With B2GP-PLYP-D3(BJ)//ωB97X-D3(BJ), we obtain for the gas-phase dissociative electron attachment e⁻ + InMeBr2 → InMeBr + Br⁻ (remark: not checked against measurements) a thermochemical threshold energy at 0 K of 0.17 eV.

Calculations on the La(NH2) + NH2⁺ product channel in the gas-phase dissociation of La(NH2)2⁺ with ωB97M-V//ωB97X-D3(BJ) (remark: not checked against measurements) yield a dissociation energy at 0 K of 10.14 eV.